DFT results

With HSE06, on the structure from r2SCAN+rVV10, of the electrons alone, at long wavelengths, we obtain for RbCl5 [P63/mmc] a refractive index n (HSE06) of 1.915 and a HSE06-calculated refractive-index anisotropy Δn of 1.111.
Calculations on PtS [P42/mmc] with HSE06, on the structure from r2SCAN, of the electrons alone, at long wavelengths yield a refractive index n (HSE06) of 3.231 and a HSE06-calculated refractive-index anisotropy Δn of 0.540.
Calculations on alpha-gallium trifluoride with HSE06, on the structure from r2SCAN, of the electrons alone yield a refractive index n (HSE06) of 1.470 and a HSE06-calculated refractive-index anisotropy Δn of 0.008. As measured, it has a refractive index of 1.457 (at 589 nm, only one index listed).
Calculations on CsHfO5H5 [Cm] with HSE06, on the structure from r2SCAN, of the electrons alone, at long wavelengths yield a refractive index n (HSE06) of 1.666 and a HSE06-calculated refractive-index anisotropy Δn of 0.039.
With HSE06, on the structure from r2SCAN, of the electrons alone, at long wavelengths, we obtain for NaLiUO4 [Pnma] a refractive index n (HSE06) of 1.906 and a HSE06-calculated refractive-index anisotropy Δn of 0.222.
With HSE06, on the structure from r2SCAN, of the electrons alone, at long wavelengths, we obtain for RbCdF3 [I4/mcm] a refractive index n (HSE06) of 1.490 and a HSE06-calculated refractive-index anisotropy Δn of 0.003.
With HSE06, on the structure from r2SCAN+rVV10, of the electrons alone, at long wavelengths, we obtain for perovskite potassium magnesium trifluoride [Pm-3m] a refractive index n (HSE06) of 1.413 and a HSE06-calculated refractive-index anisotropy Δn of 0.000. In experiments on it, the refractive index is 1.404 (at 632.8 nm).
With HSE06, on the structure from r2SCAN, of the electrons alone, at long wavelengths, we obtain for CaBiHg2F7 [P1] a refractive index n (HSE06) of 1.710 and a HSE06-calculated refractive-index anisotropy Δn of 0.249.
With HSE06, on the structure from r2SCAN, of the electrons alone, at long wavelengths, we obtain for SnSr4O6 [R-3c] a refractive index n (HSE06) of 1.865 and a HSE06-calculated refractive-index anisotropy Δn of 0.035.